[PET-OMat-S (machine-learned potential)] CdLi2Co6Si3 in Cmmm: wavenumber of the lowest-lying optical phonon at the Brillouin zone centre (negative if imaginary) = 117.2 1/cm
[B3LYP] Ba3GeTe4 in P4/mmm: calculated energy gap = 1.84 eV